First-principles data

We ran r2SCAN+rVV10 on a free-standing (001) film of 10 cation layers cut from rutile (P42/mnm) TiO2 (2×2 cell, with 12 H2O taken up on each face per 84 Å² cell) (remark: not checked against measurements; these methods wrongly put other TiO2 phases below rutile) and found that its formation energy from bulk rutile (P42/mnm) and free H2O molecules at 0 K is -223.0 meV per cation.